Computed values

| crystal | symmetry | case | method | remark | result |
|---|---|---|---|---|---|
| beta-gallium oxide | #12 | P-for-O substitution (P_{O}), charge +2, spin 1/2, on the O site with 3 Ga at a mean 1.91 Å, about C1 symmetry, nucleus: O with 3 Ga at 1.82 to 1.92 Å, 3.07 Å from the atom with the most spin | HSE06 | this charge is never the stable one | oxygen-17 hyperfine interaction tensor eigenvalue closest to zero -7.90 MHz; ¹⁷O principal hyperfine coupling constant (middle by magnitude) -8.05 MHz; oxygen-17 hyperfine interaction tensor eigenvalue farthest from zero -23.3 MHz; A_iso^core(¹⁷O) 3.93 MHz |
| third transition state in the aqueous cleavage of the Ge-O bond of Ge(OH)2F-OGe(OH)3 (a cluster model of GeO2) by acid hydrolysis with H3O⁺ | - | 3 further explicit waters, etchant at 1 mol/L, associative path; at this point: H transfer | B3LYP-D4/C-PCM | - | Ge-O bond distance (bond to the leaving group) 1.930 Å; modulus of the imaginary frequency ωi 284 1/cm |
| aqueous cleavage of the Si-N bond of Si(NHSiH3)3-NH2 (a cluster model of silicon nitride) by NH2OH (by its O) | - | plus 3 explicit H2O, etchant conc. 1 M, proceeding associatively | PBE0-D3(BJ)/SMD//B3LYP-D4 | this method missed its lab check; the change with temperature is unreliable; ωB97M-V's Si-N barriers are far below those from measured etch rates | log10(k_Eyring/s⁻¹) per bond at 80 °C with 1 mol/L etchant 1.2 |
| trigonal ditantalum nitride (Ta2N) | #162 | dissolved Mn, chemical potentials bounded by the elemental phases or spontaneous vacancy formation, competing compounds not considered | PBEsol on r2SCAN geometries | not checked against measurements | Ta-rich equilibrium activation enthalpy of interstitial diffusion, with its most stable site as the zero of energy 4.41 eV; N-rich equilibrium activation enthalpy of interstitial diffusion, with its most stable site as the zero of energy 5.99 eV |
| shorted MIM capacitor with a wurtzite Al0.67Sc0.33N(0001) dielectric and Al(111) electrodes | - | MFM stack with abrupt interfaces, single-domain FE of 10 cation layers, lower-fraction cation in ordered zigzag chains, FCC aluminum strained to the FE lattice | LDA on r2SCAN+rVV10 geometries | not checked against measurements; an electrode reconstructed | out-of-plane internal field E_int in the film (positive if parallel to the polarization) 0.5 MV/cm |
| W(110), with half a layer of O in threefold hollows (2×1) | - | - | RPBE on r2SCAN+rVV10 geometries | - | E_vac − EF 4.87 eV |
| aqueous-phase scission of the silicon–oxygen bond in Si(OSiH3)(OH)2-OSiH3 (a molecular model for SiO2) by H2SO4 | - | 3 extra explicit H2O, [preassociated etchant] = 1 M, associative mechanism | ωB97M-V/C-PCM//B3LYP-D4 | this method missed its lab check; the change with temperature is unreliable | log₁₀(k_TST/s⁻¹) per bond (80 °C, [preassociated etchant] = 1 M) 0.1; log₁₀(k_TST/s⁻¹) per bond (160 °C, [preassociated etchant] = 1 M) 0.3 |
| amorphous In-Ga-Zn oxide (In:Ga:Zn = 1:3:6) | - | In atom (bonded to 5 O; 2.73 Å from the defect) at interstitial H (charge -1; as H on metal; nearest metals Zn at 1.7 Å, In at 1.8 Å, In at 2.7 Å, Zn at 3.3 Å and In at 3.4 Å) | LAK on r2SCAN geometries | such values missed their lab check, which had only other elements; a learned potential made the glass; usually not the lowest form at this charge | ¹¹⁵In C_Q 188 MHz |
| amorphous multicomponent oxide with In, Ga and Zn cations in a mole ratio of 2:1:3 | - | O atom (bonded to 1 In and 3 Zn; 3.55 Å from the defect) at interstitial H (charge -1; as a hydroxyl; nearest metals Ga at 2.4 Å, Zn at 2.5 Å, Zn at 2.5 Å, In at 2.5 Å and Zn at 2.6 Å) | HSE06 on r2SCAN geometries | such values missed their lab check; a learned potential made the glass; it may ionize in a larger cell; metals trap two of the electrons, and in HSE06 such forms are almost never as stable as charge +1; includes a lasting rearrangement of the glass | C_Q (e²qQ/h) of ¹⁷O -2.51 MHz |
| orthorhombic La2Ni2Zn | #71 | r2SCAN-optimized geometry with lattice parameters a < b < c | HSE06 + Boltzmann transport with a constant mean free path | the same calculation in r2SCAN missed its lab check | single-band carrier concentration at 295 K from the absolute value of the mean RH 3.32 ×10²² cm⁻³; Hall mobility per nanometre of carrier mean free path (T = 295 K) 1.05 cm²/(V s) |
| layered hexagonal AlN alloyed with Be and Hf (4.17% and 4.17% of the cation sublattice, respectively), flat layers imposed | - | unstressed, disorder represented by a single Al44Be2Hf2N48 quasirandom cell | r2SCAN+rVV10 | not checked against measurements | E − Ewz 199.9 meV per formula unit |
| amorphous multicomponent oxide with In, Ga and Zn cations in a mole ratio of 1:1:4 | - | O atom (neighbours Ga at 1.84 Å (which has 4 O), Zn at 1.99 Å (4 O), Zn at 2.02 Å (4 O)), sample 1, generated by quenching, no defect introduced, smeared by 1 eV, energy axis anchored to the peak position measured for ZnO | r2SCAN with half a core hole | not checked against measurements; a learned potential made the glass | oxygen K-edge photoabsorption cross section at peak 1 of 4 1.05 Mb; O K-edge XANES peak height (absolute cross section, 2nd of 4 peaks) 0.87 Mb; σ_abs at the 3rd of 4 O K-edge peaks 0.89 Mb; σ_peak (O K-edge, peak 4 of 4) 0.61 Mb |